Crystal & Space group & Method & Remark & Top optical phonon [cm⁻¹] \\
\hline
lead cadmium tin selenide Pb2CdSnSe4 & R-3m & DFT (LDA) & without LO-TO splitting & 161 \\